Simulation summary

r2SCAN gives a NiTeSe(11-20) slab in P3m1 (3.7 Å slab) an electron affinity of 4.29 eV. r2SCAN+D4 gives a neutral Se interstitial in CdZn3S2Se2 in Cm (under +2.4% of biaxial strain in the (11-20) plane (on the ordered crystal's own axes), 32-atom cell, from the pure elements) (remark: doubtful: it includes the strain energy of another functional's geometry) a formation energy of 1.90 eV. SevenNet-l3i5 (machine-learned potential) gives a MgAl2(11-20) slab in P-3m1 (5.9 Å slab) a surface energy of 0.63 J/m². PBEsol predicts that a BiSb3SeTe5(010) slab in Cm (8.5 Å slab) has an ionization energy of 4.80 eV.